DFT results

crystal, symmetry, system, functional, result
NaZn2AlO4, "Pmn21, No. 31", -, HSE06, computed smallest direct gap 4.23 eV; D_calc 4.23 g/cm^3; energy relative to competing phases 17 meV per atom
CsBa6HfRu4O18, "P-3m1, No. 164", -, r2SCAN+rVV10, bulk modulus 72 GPa
Ca11MgGa8Al3Si12AsN36, P1, -, r²SCAN, atomic volume 11.9 Å3/atom
BeAl2SiN4, "I-4, No. 82", -, HSE06, computed smallest direct gap 4.68 eV
Fe2OsAlGe2, "I4mm, No. 107", -, r²SCAN, bulk modulus 147 GPa
Zn2In3Sn2N7, "P3, No. 143", oxygen at the nitrogen position (O_N), "derived from HSE06, and from a hydrogen-like model (on r2SCAN+rVV10's band mass), and from the study of a defect (r2SCAN+rVV10, against HSE06's band edges)", ionized donor formation energy with the Fermi level at the conduction band minimum -1.50 eV
BaSc35As25S10, Pmmm, -, r²SCAN, ΔEf -1.72 eV per atom
AlTaO4, C2/m, -, DD-RSH-CAM with spin-orbit coupling, computed excess of the smallest direct bandgap over the fundamental bandgap at the DD-RSH-CAM level 0.33 eV